Computed values

DFT-LDA gives β-gallium(II) sulfide (space group P6_3/mmc) ((0001) biaxial strain, ε_∥ = +4.5%, ε_⊥ = 0) a lowest optical phonon at the zone centre (negative if imaginary) of 11.22 cm⁻¹.